Relaxed structures from a DFT study of these cases:
- an O vacancy with added 2 H near the interface of amorphous La2O3 on amorphous SiO2
- an O vacancy near the interface of amorphous La2O3 on amorphous SiO2

They can include metastable forms and reference structures, such as a clean host or a free molecule. Learned potentials proposed many of the starting structures, and made any amorphous part.

A periodic cell (H2La36O123Si35, charge -2, net moment 2 μB), relaxed in r2SCAN:
196
Lattice="11 0 0 0 11 0 0 0 26.0342" pbc="T T T"
O 4.562 5.703 0.049
Si 1.312 3.927 0.064
La 4.846 10.492 0.128
O 5.745 8.025 0.348
O 0.9 8.199 0.344
La 1.343 0.883 0.498
O 7.412 10.814 0.611
O 9.971 0.437 0.8
La 8.673 3.03 0.811
O 2.659 3.367 0.836
O 0.068 3.322 0.901
La 10.301 6.462 0.976
O 2.933 10.349 1.119
La 2.792 7.04 1.388
O 6.224 3.378 1.553
O 8.768 5.01 2.231
La 7.222 8.989 2.456
O 5.347 10.466 2.528
O 0.878 6.099 2.633
O 9.535 8.347 2.604
La 6.415 5.373 2.78
O 1.263 0.959 2.924
O 8.547 2 2.854
O 4.052 5.746 2.955
La 10.029 0.039 3.278
La 6.253 1.568 3.328
La 2.636 3.85 3.321
O 2.621 8.287 3.371
La 3.078 10.58 3.496
O 6.383 7.513 4.027
O 4.011 2.287 4.161
La 9.551 3.929 4.288
La 0.211 7.627 4.28
O 7.951 10.25 4.398
O 6.939 4.05 4.528
O 0.972 3.629 4.906
O 10.081 1.655 5.021
La 3.989 7.253 4.981
O 0.422 9.932 4.973
O 10.007 5.778 5.649
O 6.231 1.376 5.708
O 3.596 5.021 5.666
La 1.153 1.441 5.802
O 3.23 10.241 5.91
La 7.466 8.521 6.034
La 5.308 3.502 6.146
O 1.79 7.364 6.083
La 8.375 1.008 6.405
La 1.474 5.095 6.761
O 5.315 8.091 6.881
La 1.425 9.436 7.172
O 8.703 3.153 7.479
O 9.19 8.069 7.518
O 7.368 10.281 7.626
La 4.895 10.585 7.598
O 10.594 0.35 7.685
O 1.487 2.77 7.66
La 8.851 5.736 7.832
O 6.341 5.049 8.002
O 5.053 2.081 8.232
O 10.939 5.18 8.599
O 2.767 10.889 8.61
La 4.766 6.734 8.887
H 2.383 7.902 8.925
La 10.51 2.709 9.047
O 2.96 5.149 8.956
La 9.322 9.864 9.112
La 6.992 3.043 9.206
La 3.084 2.549 9.372
O 4.933 9.084 9.732
O 8.788 1.379 9.946
O 8.594 4.498 10.113
La 1.241 5.83 10.364
O 0.234 9.154 10.451
O 1.098 3.517 10.717
La 2.677 9.864 10.703
O 5.894 6.514 11.141
O 2.655 1.145 11.195
H 3.122 7.268 11.239
O 8.407 9.942 11.383
O 6.452 2.369 11.497
La 6.335 8.824 11.523
O 4.091 3.755 11.559
La 8.071 5.441 12.02
La 8.468 1.172 12.155
Si 5.347 3.128 12.385
O 4.892 10.5 12.389
La 10.244 8.815 12.5
O 10.668 6.301 12.625
La 1.953 2.602 12.659
La 4.343 6.005 12.838
O 10.951 1.414 12.939
O 1.961 5.124 13.137
O 1.577 9.588 13.051
O 8.831 3.428 13.197
O 6.005 4.383 13.173
O 8.172 7.653 13.33
O 4.624 2.049 13.412
Si 4.744 0.432 13.664
Si 0.58 5.659 13.793
O 5.67 7.694 13.885
O 9.457 10.661 14.01
Si 10.564 0.757 14.377
O 3.35 0.142 14.453
Si 2.05 10.158 14.46
O 6.093 0.302 14.609
O 10.803 4.465 14.61
Si 7.131 7.759 14.562
Si 9.471 3.501 14.659
O 0.954 6.8 14.943
O 0.875 0.101 15.129
O 9.947 2.042 15.233
O 3.539 6.353 15.435
O 2.488 8.896 15.413
O 7.335 9.114 15.447
O 8.334 4.097 15.688
O 7.444 6.573 15.65
Si 2.227 7.353 15.755
Si 6.694 10.51 15.887
O 5.668 4.761 16.17
Si 7.276 5.136 16.333
Si 4.263 5.417 16.602
O 7.8 0.4 16.679
O 5.453 10.26 16.908
O 3.148 4.295 16.966
O 2.096 7.294 17.377
O 0.98 2.903 17.702
O 7.606 5.169 17.941
O 4.505 6.402 17.867
Si 8.28 1.155 18.013
O 9.891 1.344 18.081
O 7.562 2.599 18.169
Si 2.384 3.544 18.178
Si 3.347 7.415 18.414
Si 5.184 9.886 18.443
O 3.917 8.903 18.524
O 3.392 2.378 18.653
Si 10.753 2.561 18.712
O 9.766 3.843 18.869
Si 8.142 3.95 18.866
O 6.518 9.176 19.075
O 4.816 0.229 19.273
O 7.868 0.362 19.351
O 1.952 4.558 19.377
Si 3.75 1.305 19.806
O 2.885 6.937 19.859
Si 7.592 9.941 20.031
O 0.362 2.185 20.172
O 2.409 0.534 20.28
O 9.028 9.215 20.26
O 7.645 4.06 20.399
Si 2.497 5.535 20.548
O 4.392 2.156 21.024
Si 1.073 1.03 21.072
O 3.822 4.803 21.098
O 0.333 8.236 21.219
O 0.011 10.829 21.155
Si 10.244 9.426 21.344
O 6.814 10.178 21.417
O 1.456 5.941 21.73
Si 4.389 3.524 21.891
Si 7.463 3.799 21.986
O 5.882 3.865 22.344
Si 1.325 7.491 22.276
O 2.863 8.059 22.274
O 1.573 1.611 22.49
O 8.002 2.33 22.451
O 8.176 4.968 22.817
O 9.536 9.439 22.779
Si 6.274 10.111 22.914
O 4.729 9.675 23.081
O 3.492 3.321 23.216
Si 3.858 8.36 23.503
O 6.334 0.579 23.59
Si 2.395 2.208 23.77
O 0.793 7.778 23.765
O 7.154 9.054 23.753
Si 7.555 1.646 23.877
O 8.965 7.135 23.944
O 4.885 7.19 23.896
Si 8.732 8.71 23.956
Si 8.317 5.673 24.275
O 8.774 0.799 24.541
O 1.31 3.033 24.664
O 0.911 10.35 24.744
O 3.256 1.28 24.752
O 2.998 8.681 24.844
O 7.035 2.746 24.895
O 6.877 5.949 24.979
Si 1.296 8.842 24.97
O 9.241 4.931 25.318
Si 5.526 6.774 25.37
O 9.163 9.287 25.398
La 4.851 3.327 25.795
O 1.336 5.505 25.931
Si 8.832 10.826 25.892

A periodic cell (H2La36O123Si35, charge +2), relaxed in r2SCAN:
196
Lattice="11 0 0 0 11 0 0 0 26.0342" pbc="T T T"
O 4.687 5.834 0.236
O 5.786 8.188 0.21
O 0.927 8.185 0.289
La 1.356 0.813 0.415
O 7.436 10.92 0.516
O 2.804 3.301 0.741
O 9.99 0.438 0.831
La 8.762 2.991 0.775
O 0.215 3.338 0.945
La 10.361 6.426 0.862
O 3.018 10.36 1.035
La 2.816 7.229 1.375
O 6.132 3.266 1.496
O 8.795 4.942 2.245
La 7.301 9.026 2.249
O 5.398 10.701 2.314
O 0.98 6.162 2.523
O 9.506 8.218 2.508
La 6.354 5.341 2.7
O 1.353 0.87 2.949
O 8.669 2.075 2.93
La 2.338 4.07 3.074
O 3.979 5.708 3.124
La 10.131 0.05 3.324
La 6.495 1.524 3.373
O 2.702 8.428 3.37
La 3.253 10.631 3.386
O 6.386 7.553 3.834
O 7.881 10.373 4.117
La 9.411 3.97 4.318
La 0.036 7.468 4.287
O 6.868 4.02 4.46
O 3.539 2.692 4.57
O 0.847 4.22 4.925
O 10.347 1.752 5.003
La 4.069 7.305 4.97
O 10.616 9.578 5.217
La 1.555 1.852 5.62
O 9.241 6.358 5.623
O 6.392 1.425 5.694
La 7.69 8.4 5.744
O 2.868 10.753 5.853
La 5.285 3.463 6.145
O 1.72 7.464 6.075
La 8.621 0.926 6.329
O 4.016 5.519 6.476
O 5.492 8.291 6.596
La 1.708 5.29 6.968
La 1.311 9.594 7.028
O 8.855 3.041 7.523
O 7.659 10.232 7.469
O 1.687 2.901 7.709
La 5.07 10.414 7.665
La 8.758 5.498 7.875
O 10.676 0.306 7.969
O 6.371 4.769 8.109
O 5.054 1.928 8.307
O 8.035 7.691 8.415
O 10.978 5.4 8.582
La 5.024 6.619 8.693
H 7.249 8.233 8.675
O 2.996 9.722 8.654
La 10.668 2.588 9.09
La 7.09 2.769 9.236
O 2.957 5.455 9.193
La 9.274 9.943 9.297
La 3.271 2.935 9.44
O 5.743 8.907 9.443
O 8.894 1.26 10.092
O 8.585 4.425 10.137
La 1.086 5.947 10.519
O 0.157 8.839 10.55
O 1.07 3.641 10.727
La 2.421 9.945 10.845
O 2.437 1.245 10.852
O 5.944 6.44 11.155
H 3.14 7.523 11.292
O 8.424 9.817 11.493
O 6.485 2.37 11.552
O 4.091 3.731 11.627
La 6.285 8.758 11.611
La 7.977 5.261 12.104
La 8.468 1.101 12.338
O 4.713 10.46 12.288
Si 5.347 3.082 12.449
La 1.909 2.618 12.614
O 10.581 6.243 12.664
La 10.186 8.735 12.74
La 4.301 5.993 12.828
O 0.014 1.357 13.03
O 1.906 5.121 13.086
O 1.471 9.602 13.128
O 5.973 4.338 13.247
O 8.837 3.324 13.25
O 8.09 7.542 13.287
O 4.58 1.961 13.376
Si 4.699 0.34 13.626
Si 0.542 5.617 13.817
O 5.618 7.637 13.908
O 9.49 10.638 14.085
O 3.333 0.081 14.456
O 6.103 0.16 14.476
Si 10.613 0.721 14.486
Si 2.034 10.106 14.546
O 10.82 4.391 14.613
Si 7.09 7.682 14.574
Si 9.478 3.447 14.723
O 0.922 6.78 14.925
O 0.884 0.039 15.258
O 9.96 1.999 15.297
O 3.506 6.258 15.403
O 2.511 8.81 15.399
O 7.368 9.065 15.386
O 7.43 6.513 15.646
O 8.332 4.065 15.695
Si 2.22 7.274 15.762
Si 6.699 10.454 15.84
O 5.665 4.697 16.164
Si 7.258 5.085 16.36
O 7.773 0.398 16.609
Si 4.25 5.339 16.593
O 5.454 10.196 16.841
O 3.135 4.22 16.943
O 2.087 7.22 17.373
O 0.974 2.839 17.701
O 4.5 6.347 17.832
Si 8.268 1.115 17.977
O 7.612 5.129 17.951
O 9.88 1.292 18.062
O 7.557 2.559 18.167
Si 2.381 3.478 18.171
Si 3.354 7.364 18.397
Si 5.191 9.828 18.391
O 3.916 8.855 18.468
O 3.403 2.33 18.653
Si 10.752 2.493 18.718
O 9.765 3.775 18.897
Si 8.146 3.904 18.872
O 6.524 9.104 19.014
O 4.844 0.175 19.221
O 7.856 0.286 19.291
O 1.963 4.507 19.362
Si 3.782 1.242 19.782
O 2.917 6.889 19.852
Si 7.603 9.863 19.968
O 0.384 2.107 20.169
O 9.045 9.16 20.234
O 2.451 0.462 20.269
O 7.625 4.05 20.398
Si 2.53 5.476 20.521
O 4.435 2.085 21.017
Si 1.112 0.952 21.05
O 3.86 4.741 21.064
O 0.362 8.166 21.172
O 0.046 10.757 21.162
Si 10.271 9.356 21.299
O 6.822 10.093 21.366
O 1.519 5.886 21.732
Si 4.42 3.465 21.853
Si 7.467 3.805 21.977
Si 1.368 7.444 22.219
O 2.899 8.048 22.245
O 5.892 3.821 22.39
O 1.64 1.512 22.484
O 8.044 2.355 22.457
O 8.152 4.998 22.821
O 9.592 9.332 22.76
Si 6.35 10.027 22.872
O 4.801 9.624 23.142
O 3.525 3.28 23.203
Si 3.887 8.313 23.473
O 6.465 0.483 23.583
Si 2.462 2.133 23.732
O 0.837 7.74 23.721
O 7.206 8.934 23.699
Si 7.617 1.628 23.85
O 4.866 7.1 23.901
Si 8.787 8.662 23.956
O 9.041 7.089 24.134
Si 8.329 5.632 24.292
O 8.899 0.879 24.53
O 3.36 1.245 24.75
O 1.354 2.921 24.656
O 0.941 10.323 24.712
O 3.034 8.659 24.825
O 7.032 2.672 24.91
Si 1.33 8.807 24.895
O 6.882 5.909 25.028
O 9.231 4.825 25.319
Si 5.577 6.844 25.363
O 9.176 9.324 25.383
La 4.944 3.561 25.627
Si 8.884 10.87 25.842
O 1.476 5.455 25.887
Si 1.427 3.876 26.029
La 4.905 10.533 25.976

A periodic cell (H2La36O123Si35, charge +1, net moment 1 μB), relaxed in r2SCAN:
196
Lattice="11 0 0 0 11 0 0 0 26.0342" pbc="T T T"
La 4.908 10.528 0.021
O 4.703 5.747 0.249
O 5.823 8.094 0.305
O 0.943 8.197 0.318
La 1.438 0.867 0.437
O 7.503 10.942 0.62
O 2.748 3.367 0.719
O 10.058 0.488 0.797
La 8.768 3.037 0.764
O 0.193 3.422 0.941
La 10.374 6.439 0.856
O 3.01 10.304 1.083
La 2.845 7.193 1.358
O 6.315 3.348 1.503
O 8.821 4.988 2.253
La 7.335 8.991 2.282
O 5.44 10.501 2.439
O 1.012 6.14 2.511
O 9.578 8.239 2.512
La 6.362 5.373 2.663
O 8.656 2.076 2.926
O 1.411 0.986 2.971
La 2.304 4.022 3.067
O 3.987 5.662 3.139
La 6.447 1.537 3.197
La 10.17 0.082 3.279
O 2.696 8.375 3.38
La 3.256 10.59 3.411
O 6.401 7.537 3.883
La 0.132 7.524 4.231
O 8.019 10.289 4.223
La 9.392 3.983 4.303
O 6.878 4.058 4.461
O 3.48 2.732 4.644
O 0.809 4.193 4.923
O 10.304 1.755 5.013
La 4.078 7.268 4.959
O 0.075 9.719 5.01
O 6.299 1.399 5.54
La 1.516 1.783 5.6
O 9.271 6.443 5.67
La 7.654 8.356 5.774
O 3.019 10.725 5.93
La 5.269 3.456 6.088
O 1.746 7.433 6.098
La 8.479 0.957 6.218
O 4.01 5.503 6.495
O 5.467 8.238 6.636
La 1.698 5.248 6.926
La 1.375 9.574 7.018
O 7.647 10.258 7.443
O 8.797 3.047 7.506
La 5.037 10.419 7.622
O 1.689 2.86 7.69
O 10.705 0.275 7.948
La 8.75 5.513 7.862
O 6.367 4.797 8.116
O 5.079 1.926 8.274
O 8.053 7.71 8.447
O 10.969 5.329 8.557
La 4.996 6.622 8.662
H 7.247 8.222 8.722
O 3.027 9.685 8.681
La 10.659 2.568 9.012
La 7.079 2.8 9.229
O 2.938 5.423 9.196
La 9.265 9.969 9.25
La 3.272 2.919 9.406
O 5.762 8.896 9.444
O 8.902 1.275 10.069
O 8.572 4.456 10.146
La 1.067 5.899 10.491
O 0.155 8.845 10.543
O 1.06 3.599 10.699
O 2.469 1.225 10.84
La 2.414 9.924 10.843
O 5.935 6.436 11.175
H 3.109 7.503 11.293
O 8.423 9.83 11.474
O 6.484 2.352 11.552
O 4.094 3.716 11.608
La 6.286 8.761 11.593
La 7.967 5.27 12.104
La 8.482 1.107 12.305
O 4.7 10.44 12.304
Si 5.343 3.069 12.441
La 1.912 2.597 12.581
O 10.572 6.239 12.656
La 10.179 8.737 12.705
La 4.296 5.984 12.81
O 0.015 1.349 13.03
O 1.889 5.096 13.08
O 1.457 9.599 13.131
O 8.832 3.325 13.248
O 5.963 4.324 13.246
O 8.084 7.556 13.284
O 4.572 1.95 13.37
Si 4.684 0.332 13.632
Si 0.531 5.61 13.809
O 5.609 7.623 13.914
O 9.475 10.637 14.075
O 3.31 0.088 14.457
O 6.075 0.153 14.499
Si 10.599 0.716 14.482
Si 2.017 10.106 14.546
O 10.795 4.406 14.627
Si 7.082 7.68 14.57
Si 9.466 3.445 14.72
O 0.921 6.777 14.913
O 0.863 0.029 15.264
O 9.954 1.998 15.293
O 3.497 6.26 15.401
O 2.504 8.812 15.399
O 7.35 9.056 15.399
O 7.436 6.502 15.633
O 8.311 4.045 15.699
Si 2.212 7.275 15.755
Si 6.683 10.445 15.851
O 5.651 4.703 16.162
Si 7.247 5.08 16.353
O 7.761 0.392 16.612
Si 4.24 5.35 16.594
O 5.45 10.187 16.868
O 3.126 4.235 16.957
O 2.076 7.224 17.367
O 0.965 2.855 17.69
O 4.491 6.363 17.83
O 7.59 5.124 17.947
Si 8.257 1.109 17.978
O 9.868 1.297 18.045
O 7.54 2.55 18.174
Si 2.369 3.487 18.179
Si 3.337 7.369 18.399
Si 5.179 9.828 18.418
O 3.899 8.861 18.484
O 3.387 2.329 18.647
Si 10.737 2.503 18.697
O 9.75 3.784 18.868
Si 8.13 3.901 18.869
O 6.504 9.105 19.057
O 4.828 0.181 19.237
O 7.861 0.274 19.292
O 1.951 4.505 19.379
Si 3.763 1.252 19.789
O 2.892 6.892 19.849
Si 7.596 9.866 19.999
O 0.36 2.117 20.148
O 2.428 0.474 20.269
O 9.033 9.151 20.262
O 7.628 4.048 20.397
Si 2.516 5.484 20.536
Si 1.084 0.97 21.042
O 4.412 2.103 21.013
O 3.856 4.76 21.067
O 0.022 10.772 21.147
O 0.368 8.186 21.201
Si 10.265 9.366 21.324
O 6.828 10.123 21.396
O 1.502 5.897 21.743
Si 4.41 3.48 21.862
Si 7.468 3.798 21.98
Si 1.37 7.454 22.253
O 2.915 8.018 22.277
O 8.046 2.342 22.443
O 5.891 3.814 22.374
O 1.591 1.557 22.463
O 8.16 4.993 22.81
O 9.59 9.368 22.784
Si 6.336 10.056 22.901
O 4.796 9.621 23.14
O 3.502 3.295 23.195
Si 3.901 8.306 23.509
O 6.429 0.52 23.598
Si 2.416 2.168 23.718
O 0.833 7.771 23.745
O 7.206 8.987 23.743
Si 7.623 1.631 23.851
O 4.885 7.107 23.954
Si 8.786 8.688 23.979
O 9.035 7.111 24.091
Si 8.345 5.643 24.279
O 8.879 0.835 24.52
O 1.311 2.968 24.633
O 3.291 1.254 24.721
O 0.955 10.347 24.747
O 3.037 8.661 24.846
O 7.09 2.706 24.896
Si 1.338 8.831 24.93
O 6.92 5.91 25.032
O 9.279 4.852 25.289
Si 5.592 6.781 25.409
O 9.185 9.324 25.417
La 4.928 3.362 25.706
O 1.443 5.514 25.826
Si 8.918 10.883 25.872
Si 1.39 3.938 25.996

A periodic cell (H2La36O123Si35), relaxed in r2SCAN:
196
Lattice="11 0 0 0 11 0 0 0 26.0342" pbc="T T T"
O 4.569 5.764 0.022
Si 1.35 3.887 0.053
La 4.869 10.448 0.055
O 5.728 8.098 0.245
O 0.92 8.18 0.344
La 1.313 0.864 0.459
O 7.385 10.843 0.556
O 9.952 0.424 0.802
La 8.692 2.979 0.768
O 2.716 3.335 0.815
O 0.1 3.291 0.892
La 10.304 6.417 0.922
O 2.984 10.444 1.079
La 2.784 6.999 1.387
O 6.096 3.227 1.511
O 8.746 4.96 2.19
La 7.232 8.952 2.391
O 5.36 10.534 2.421
O 0.876 6.081 2.607
O 9.503 8.277 2.585
O 8.591 2.013 2.836
La 6.42 5.269 2.778
O 1.297 0.957 2.924
O 4.058 5.674 2.935
La 10.042 0.033 3.281
La 2.661 3.769 3.305
La 6.362 1.473 3.433
O 2.695 8.268 3.375
La 3.094 10.583 3.478
O 6.378 7.469 3.963
O 4.098 2.246 4.117
La 0.167 7.561 4.242
La 9.577 3.871 4.26
O 7.88 10.281 4.293
O 6.944 3.976 4.532
O 0.975 3.594 4.887
La 3.993 7.127 4.948
O 0.358 9.852 4.9
O 10.07 1.607 5.049
O 10.055 5.722 5.642
O 3.555 4.919 5.655
O 6.269 1.314 5.809
La 1.193 1.458 5.835
O 3.017 10.654 5.928
La 7.419 8.574 5.972
La 5.282 3.416 6.132
O 1.808 7.346 6.1
La 8.459 0.984 6.532
La 1.391 5.1 6.734
O 5.251 8.162 6.812
La 1.262 9.41 7.084
O 9.154 8.032 7.412
O 8.733 3.15 7.497
La 4.83 10.586 7.593
O 10.58 0.182 7.701
O 1.477 2.798 7.741
O 7.357 10.23 7.673
La 8.803 5.71 7.814
O 6.284 5.011 8.034
O 4.941 2.056 8.266
O 10.89 5.256 8.606
O 2.735 10.197 8.627
La 4.862 6.757 8.911
O 2.867 5.48 8.952
La 9.287 9.68 9.124
La 10.508 2.793 9.172
La 6.991 2.963 9.193
La 3.128 2.978 9.406
O 5.025 9.054 9.772
O 8.773 1.384 9.944
O 8.594 4.446 10.083
H 8.368 7.403 10.255
La 1.043 6.067 10.418
O 0.25 8.613 10.421
O 1.084 3.686 10.746
La 2.838 9.97 10.829
O 2.633 1.286 10.983
O 5.855 6.508 11.142
H 3.08 7.356 11.169
O 8.505 9.936 11.396
O 6.475 2.474 11.503
La 6.424 8.8 11.547
O 4.098 3.839 11.583
La 8.019 5.429 11.982
La 8.467 1.18 12.172
O 4.943 10.569 12.338
Si 5.357 3.197 12.407
La 1.947 2.658 12.623
O 10.646 6.294 12.629
La 10.25 8.781 12.556
O 10.968 1.456 12.908
La 4.298 6.066 12.854
O 1.562 9.662 13.024
O 8.83 3.448 13.17
O 5.987 4.452 13.208
O 1.95 5.148 13.162
O 8.175 7.636 13.322
O 4.625 2.083 13.381
Si 4.785 0.469 13.645
Si 0.563 5.67 13.814
O 5.678 7.74 13.85
O 9.504 10.678 13.981
O 3.381 0.15 14.399
Si 10.587 0.796 14.357
Si 2.059 10.199 14.448
O 6.13 0.337 14.581
Si 9.447 3.523 14.646
O 10.785 4.481 14.62
Si 7.131 7.771 14.559
O 0.93 6.843 14.93
O 0.908 0.169 15.109
O 9.928 2.059 15.201
O 3.521 6.384 15.426
O 2.477 8.92 15.373
O 7.358 9.144 15.402
O 8.3 4.115 15.654
O 7.412 6.594 15.652
Si 2.21 7.384 15.751
Si 6.712 10.53 15.873
O 5.647 4.779 16.166
Si 7.253 5.149 16.328
Si 4.242 5.435 16.598
O 7.812 0.407 16.678
O 3.118 4.318 16.943
O 5.452 10.265 16.862
O 2.084 7.339 17.368
O 0.976 2.904 17.715
O 7.612 5.178 17.927
O 4.484 6.419 17.859
Si 8.288 1.166 18.015
O 9.898 1.35 18.09
O 7.569 2.61 18.152
Si 2.381 3.556 18.168
Si 3.338 7.444 18.408
Si 5.192 9.903 18.407
O 3.921 8.927 18.507
O 3.408 2.404 18.632
Si 10.758 2.564 18.735
O 9.766 3.843 18.895
Si 8.143 3.959 18.856
O 6.533 9.192 19.023
O 4.838 0.252 19.233
O 7.868 0.38 19.356
O 1.959 4.569 19.37
Si 3.768 1.32 19.774
O 2.877 6.96 19.852
Si 7.596 9.942 20
O 0.376 2.183 20.195
O 9.034 9.226 20.246
O 2.432 0.541 20.25
O 7.618 4.076 20.382
Si 2.508 5.548 20.533
O 4.405 2.166 21.005
Si 1.104 1.015 21.066
O 3.841 4.822 21.081
O 0.319 8.215 21.213
O 0.043 10.813 21.161
Si 10.25 9.423 21.326
O 6.796 10.143 21.385
O 1.482 5.939 21.735
Si 4.399 3.536 21.862
Si 7.457 3.818 21.965
Si 1.325 7.488 22.26
O 2.847 8.101 22.255
O 8.008 2.355 22.442
O 5.882 3.873 22.361
O 1.638 1.552 22.5
O 8.169 4.992 22.796
O 9.547 9.423 22.771
Si 6.29 10.089 22.887
O 4.74 9.685 23.112
O 3.503 3.332 23.199
Si 3.856 8.363 23.471
O 6.375 0.552 23.572
O 7.16 9.017 23.723
Si 7.562 1.651 23.849
Si 2.45 2.184 23.759
O 4.882 7.175 23.827
O 0.81 7.758 23.765
Si 8.742 8.699 23.944
O 8.988 7.124 24.006
Si 8.317 5.661 24.262
O 8.801 0.846 24.54
O 1.347 2.976 24.668
O 0.941 10.328 24.745
O 3.357 1.312 24.775
O 3.026 8.662 24.847
O 7.002 2.722 24.885
O 6.865 5.936 24.972
Si 1.317 8.814 24.962
O 9.219 4.885 25.303
Si 5.53 6.817 25.302
O 9.152 9.301 25.385
La 4.872 3.481 25.69
O 1.367 5.465 25.919
Si 8.822 10.838 25.863

A periodic cell (H2La36O123Si35, charge +2), relaxed in r2SCAN:
196
Lattice="11 0 0 0 11 0 0 0 26.0342" pbc="T T T"
Si 1.367 3.877 0.049
La 4.897 10.471 -0.001
O 4.593 5.782 0.078
O 5.743 8.118 0.27
O 0.927 8.182 0.331
La 1.329 0.847 0.446
O 7.405 10.849 0.559
La 8.711 2.964 0.733
O 9.965 0.439 0.812
O 2.742 3.333 0.799
La 10.352 6.392 0.83
O 0.121 3.328 0.934
O 3.022 10.442 1.083
La 2.806 7.063 1.358
O 6.073 3.261 1.52
O 8.764 5.01 2.147
La 7.25 9.016 2.406
O 5.394 10.596 2.428
O 0.902 6.116 2.561
La 6.439 5.317 2.724
O 9.542 8.469 2.662
O 8.591 2.048 2.841
O 1.311 0.938 2.965
O 4.085 5.744 2.955
La 2.7 3.847 3.235
La 10.044 0.039 3.28
La 6.347 1.567 3.394
O 2.681 8.324 3.386
La 3.166 10.621 3.431
O 6.421 7.502 3.975
O 4.042 2.277 4.135
La 9.643 3.945 4.141
La 0.232 7.639 4.18
O 7.899 10.331 4.385
O 6.948 4.014 4.519
O 1.003 3.715 4.814
La 4.035 7.174 4.931
O 10.109 1.704 5.047
O 0.315 9.898 5.013
O 10.024 5.807 5.628
La 1.268 1.543 5.673
O 3.589 5.008 5.71
O 6.209 1.338 5.82
La 7.489 8.521 5.979
O 3.023 10.743 5.994
La 5.302 3.493 6.133
O 1.815 7.413 6.112
La 8.429 1.005 6.407
La 1.404 5.159 6.698
O 5.345 8.165 6.777
La 1.375 9.459 7.103
La 4.878 10.75 7.466
O 8.722 3.071 7.627
O 7.382 10.303 7.627
O 1.579 2.818 7.658
La 8.809 5.617 7.752
O 8.901 7.939 7.82
O 10.641 0.268 7.873
O 6.218 5.008 8.037
O 4.995 2.076 8.31
O 10.902 5.207 8.589
O 3.064 9.749 8.714
H 6.596 9.352 8.811
La 4.942 6.797 8.852
O 2.899 5.526 9.012
La 10.626 2.616 9.073
La 9.291 9.845 9.207
La 7.031 2.982 9.287
La 3.177 3.068 9.365
O 5.972 9.035 9.508
O 8.861 1.377 10.093
O 8.422 4.694 10.138
La 1.044 6.005 10.397
O 0.219 8.838 10.546
O 1.059 3.721 10.714
O 2.414 1.327 10.818
La 2.423 10.037 10.867
O 5.925 6.62 11.214
H 3.214 7.55 11.156
O 8.465 9.822 11.475
O 6.499 2.433 11.592
O 4.111 3.809 11.574
La 6.356 8.864 11.809
La 7.988 5.354 12.175
La 8.497 1.161 12.288
O 4.694 10.524 12.316
Si 5.336 3.155 12.44
La 1.906 2.692 12.582
O 10.568 6.294 12.646
La 10.225 8.787 12.733
La 4.282 6.071 12.859
O 0.041 1.397 13.031
O 1.911 5.194 13.067
O 1.499 9.641 13.141
O 8.854 3.381 13.242
O 5.94 4.421 13.249
O 4.556 2.038 13.37
O 8.092 7.643 13.354
Si 4.68 0.421 13.647
Si 0.542 5.677 13.796
O 5.629 7.688 13.984
O 9.49 10.687 14.067
O 3.318 0.157 14.48
O 6.084 0.208 14.488
Si 10.613 0.765 14.482
O 10.824 4.453 14.604
Si 2.037 10.156 14.566
Si 9.488 3.497 14.72
Si 7.1 7.739 14.656
O 0.922 6.847 14.902
O 0.867 0.064 15.269
O 9.971 2.05 15.291
O 3.492 6.293 15.412
O 2.529 8.857 15.41
O 7.353 9.128 15.454
O 8.332 4.11 15.691
O 7.459 6.558 15.696
Si 2.213 7.322 15.766
Si 6.675 10.524 15.87
O 5.665 4.752 16.172
Si 7.262 5.119 16.384
O 7.761 0.463 16.618
Si 4.242 5.378 16.608
O 5.424 10.278 16.863
O 3.134 4.255 16.961
O 2.068 7.26 17.374
O 0.954 2.89 17.721
O 4.484 6.394 17.84
Si 8.258 1.155 17.998
O 7.608 5.158 17.972
O 9.868 1.334 18.08
O 7.542 2.596 18.177
Si 2.369 3.514 18.187
Si 3.333 7.405 18.406
Si 5.167 9.874 18.408
O 3.894 8.898 18.467
O 3.378 2.35 18.657
Si 10.74 2.533 18.744
O 9.746 3.808 18.935
Si 8.127 3.931 18.899
O 6.504 9.143 19.011
O 4.823 0.208 19.256
O 7.839 0.318 19.303
O 1.961 4.542 19.38
Si 3.752 1.275 19.801
O 2.895 6.93 19.858
Si 7.583 9.891 19.978
O 0.373 2.142 20.192
O 9.025 9.186 20.235
O 2.425 0.489 20.287
O 7.576 4.06 20.411
Si 2.517 5.518 20.539
O 4.394 2.129 21.028
Si 1.088 0.978 21.075
O 3.851 4.792 21.086
O 0.33 8.192 21.202
O 0.018 10.786 21.167
Si 10.243 9.385 21.312
O 6.801 10.105 21.375
O 1.497 5.919 21.744
Si 4.385 3.503 21.874
Si 7.431 3.811 21.992
Si 1.337 7.471 22.249
O 2.865 8.079 22.262
O 5.86 3.828 22.418
O 1.611 1.525 22.514
O 8.017 2.362 22.467
O 8.124 5.01 22.808
O 9.551 9.373 22.765
Si 6.312 10.055 22.879
O 4.76 9.664 23.137
O 3.473 3.318 23.209
Si 3.87 8.341 23.477
O 6.405 0.516 23.576
O 7.173 8.984 23.731
Si 2.434 2.156 23.758
O 0.819 7.756 23.757
Si 7.574 1.632 23.855
O 4.896 7.156 23.86
Si 8.756 8.679 23.956
O 9.011 7.105 24.084
Si 8.314 5.646 24.277
O 8.828 0.854 24.551
O 1.331 2.932 24.695
O 3.356 1.291 24.775
O 0.953 10.331 24.75
O 6.996 2.68 24.913
O 3.035 8.653 24.852
Si 1.326 8.812 24.941
O 6.88 5.921 25.031
O 9.234 4.834 25.28
Si 5.552 6.827 25.335
O 9.173 9.304 25.39
La 4.883 3.512 25.635
O 1.397 5.456 25.892
Si 8.844 10.838 25.863
